First-principles data

Q: What does DFT-PBEsol give for the band of the Si-O stretch of OH bonded to Si (mixed with the Si-O stretch of O bonded to Hf and Si; motion of the slab's own bonds; 2 modes per cell) at the reacting site after the step O-H* + O-Hf(C5H5)(NMe2)2* → (O)2Hf(C5H5)(NMe2)* + HNMe2 (earlier: HfCp(NMe2)3 binds at O-H and loses NMe2 as HNMe2) on a-SiO2 terminated by OH at an areal density of 4.1 nm⁻² (cell area 1.5 nm²) (remark: not checked against measurements; one small patch, and a learned potential made the glass; the product may have lower forms; rough, from few k-points)?
A: The infrared intensity per cell, sum of the two in-plane polarizations is 780 km/mol.